Computed values

MACE-MPA-0 (machine-learned potential) run on CdZnTe2 (P-4m2) finished: energy of formation = -0.48 eV per atom
DFT (PBEsol) run on Cs2KIrO6 (Fm-3m) finished: energy of formation = -1.11 eV per atom
r2SCAN meta-GGA run on Na2TeBr4I2 (I4/m) finished: energy of formation = -1.01 eV per atom
SCAN+rVV10 run on Pb3HgSe3Te (R3m) (remark: doubtful: it includes the strain energy of another functional's geometry) finished: energy of formation = -0.36 eV per atom
AM05 run on W3Ag (Pm-3m) finished: energy of formation = 0.52 eV per atom
MS1 run on ZrTa2Mo6 (P-31m) finished: energy of formation = -0.05 eV per atom
MACE-MPA-0 (machine-learned potential) run on Sr4Au4Bi3Sb (P-43m) finished: energy of formation = -0.71 eV per atom
SCAN+rVV10 run on TiCuIn (P6_3/mmc) finished: energy of formation = -0.21 eV per atom
mBEEF run on KCaAs (P4/nmm) finished: energy of formation = -0.97 eV per atom
DFT (PBEsol) run on MgTlSb (P4/nmm) finished: energy of formation = -0.23 eV per atom
WC run on BaVF6 (R-3m) finished: energy of formation = -3.43 eV per atom
PET-MAD-S 1.6 (machine-learned potential) run on Ca4N2HCl (R-3m) finished: energy of formation = -1.38 eV per atom
rev-vdW-DF2 run on m-LaNbO4 (remark: doubtful: it includes the strain energy of another functional's geometry) finished: energy of formation = -3.29 eV per atom
SevenNet-0 (machine-learned potential) run on ScGa2AlN4 (Pmm2) finished: energy of formation = -1.00 eV per atom
DFT (PBEsol) run on Mg2LaYNi4Ga4 (C2/m) finished: energy of formation = -0.48 eV per atom
BEEF-vdW run on VTe2 (P-3m1) (remark: doubtful: it relaxed to a cell whose proportions differ from the given one's by over 8%) finished: energy of formation = -0.28 eV per atom